First-principles data

Within r²SCAN+rVV10, Ca6Se5 [C2/m] is found to have an elastic tensor component C46 of 6.4 GPa.
triclinic VSe₂F₅ [P1̄] was studied in r²SCAN+U+rVV10, where its elastic tensor component C11 equals 233 GPa, its elastic tensor component C12 equals 22.9 GPa, its elastic tensor component C13 equals 12.9 GPa, its elastic tensor component C22 equals 34.0 GPa, its elastic tensor component C23 equals 19.5 GPa and its elastic tensor component C33 equals 46.5 GPa.
Within r2SCAN meta-GGA, LaCu2Zn [P63/mmc] is found to have an elastic tensor component C11 of 139 GPa, an elastic tensor component C12 of 64.8 GPa, an elastic tensor component C13 of 49.7 GPa, an elastic tensor component C33 of 95.8 GPa and an elastic tensor component C44 of 22.6 GPa.
Within r2SCAN meta-GGA, Ag3MoO3F3 [R3] is found to have an elastic tensor component C11 of 110 GPa, an elastic tensor component C12 of 86.4 GPa, an elastic tensor component C13 of 48.7 GPa, an elastic tensor component C33 of 52.5 GPa, an elastic tensor component C44 of 9.6 GPa and an elastic tensor component C14 of -1.6 GPa.